Computed values

1. alpha-cristobalite SiO<sub>2</sub> (101) surface carrying 4.9 × 10¹⁴ single silanols/cm², band of the O-H stretch of OH bonded to Hf (the 2nd highest in wavenumber of 3 such; one mode per cell) at the reacting site before the step Hf-O-H* + HfCl4 → Hf-O-HfCl3* + HCl (earlier: HfCl4 binds at O-H and loses Cl as HCl, then H2O replaces the grafted group's Cl with OH, releasing HCl (three times)), 1.6 nm² per periodic cell: GGA-PBEsol (remark: such values missed their lab check in r2SCAN+rVV10) harmonic frequency 3752 cm-1
2. otherwise clean Si(001)-2×1, loss peak (mostly the Ge-H stretch of GeH bonded to three Si) in the infrared difference spectrum (after less before, reacting groups only, field normal to the surface, 20 cm-1 line width) of the step Cl* + H* → HCl(g) (at neighbouring atoms of two dimers in one row (Si-Cl and Ge-H)), 2.4 nm² cell: r2SCAN+rVV10 (remark: the product may have lower forms) harmonic frequency 2095 cm-1
3. monoclinic HfO<sub>2</sub> in P2<sub>1</sub>/c, tantalum–carbon defect pair (TaHf–CO), charge -2, at a 4-fold site of O, C1 symmetry, local vibrational mode: the only one: r²SCAN (remark: its lab check passed, but had no case like this; may lie within the host's longitudinal optical band) harmonic vibrational frequency 839 cm-1
4. β-phase Si<sub>3</sub>N<sub>4</sub> (0001) surface with areal densities of 6.0 NH<sub>2</sub>/nm² and 6.0 NH/nm², band of the antisymmetric N-H stretch of weakly hydrogen-bonded NH2 bonded to Si (9 modes per cell), 1.5 nm² per periodic cell: r2SCAN+rVV10 (remark: such values missed their lab check in r2SCAN+rVV10) intensity-weighted mean harmonic frequency 3600 cm-1, ν̃_harm with H replaced by ²H 2654 cm-1